PET-MAD-S 1.6 (machine-learned potential) gives TiPtAl (P63/mmc) (+2.4% uniaxial strain along [11-20], other dimensions held) an E_strain of 6.879 meV/atom and a longitudinal stress in uniaxial tension (+) or compression (−) of 5.814 GPa. PBEsol predicts that 15R-SiC (+1.6% biaxial strain in the (11-20) plane, other dimensions held) has an E_strain of 9.280 meV/atom and a half-trace of the in-plane stress tensor (compression negative) of 8.716 GPa. LDA predicts that B1 AlN (-0.8% uniaxial strain along [111]) has an E_strain of 1.284 meV/atom and a longitudinal stress in uniaxial tension (+) or compression (−) of -5.636 GPa. PBEsol predicts that Ba2AgAuSb2 (#7) (+0.5% uniaxial strain along [100]) has an E_strain of 0.132 meV/atom and a longitudinal stress in uniaxial tension (+) or compression (−) of 0.274 GPa. rVV10 predicts that ScGeSbTe4 (#160) (+3% biaxial strain in the (0001) plane) has an E_strain of 11.29 meV/atom and a half-trace of the in-plane stress tensor (compression negative) of 1.877 GPa. EAM (force field) predicts that TiMoCu (#129) (+1.5% biaxial strain in the (100) plane) has an E_strain of 4.104 meV/atom and a half-trace of the in-plane stress tensor (compression negative) of 2.802 GPa. EAM (force field) gives PdNi2Al (P4/mmm) (-1.5% uniaxial strain along [001], other dimensions held) an E_strain of 1.170 meV/atom and a longitudinal stress in uniaxial tension (+) or compression (−) of -1.845 GPa. MACE-MPA-0 (machine-learned potential) gives α-Sn (#227) (+2.4% biaxial strain in the (001) plane, other dimensions held) an E_strain of 9.506 meV/atom and a half-trace of the in-plane stress tensor (compression negative) of 1.672 GPa. Stillinger-Weber (force field) gives Cd3HgZn2Te6 (#8) (+3% biaxial strain in the (100) plane, other dimensions held) an E_strain of 17.74 meV/atom and a half-trace of the in-plane stress tensor (compression negative) of 2.831 GPa. PET-OMAD-S (machine-learned potential) gives Ta3Sn (#223) (-1.5% uniaxial strain along [111], other dimensions held) an E_strain of 2.981 meV/atom and a longitudinal stress in uniaxial tension (+) or compression (−) of -3.640 GPa. rSCAN predicts that AlP (P42/mnm) (+0.5% biaxial strain in the (100) plane) has an E_strain of 0.481 meV/atom and a half-trace of the in-plane stress tensor (compression negative) of 0.669 GPa. r2SCAN+D4 gives wurtzite ZnSe (P63mc) (-3% biaxial strain in the (10-10) plane) an E_strain of 15.63 meV/atom and a half-trace of the in-plane stress tensor (compression negative) of -3.769 GPa.